When the magnesium tantalum niobium nitride Mg4TaNbN6 (C2, #5) is calculated with LDA+SOC (remark: doubtful: it includes the strain energy of another functional's geometry), the energy of mixing from Mg2TaN3 and Mg2NbN3 in the C2/c structure is 0.109 meV/atom.